HCOOH on the (0001) surface of ruthenium precovered with 4.9 C$_{2}$H$_{5}$ species per nm², cell cross-section 1.02 nm^2
functional: rev-vdW-DF2
remark: the layer has a lower arrangement that the search missed; the search may have missed a lower arrangement of the layer
shortest bond from adsorbate O to surface Ru: 2.22 Å
longest O-C bond length within the adsorbate: 1.31 Å
C-H bond length within the adsorbate: 1.10 Å
O-H bond length within the adsorbate: 1.05 Å